Computed values

Formula	Symmetry	Theory	Mean atomic volume [Å³ per atom]
Cd1 O3 S1 Zn3	Pm	DFT-PBEsol	14.7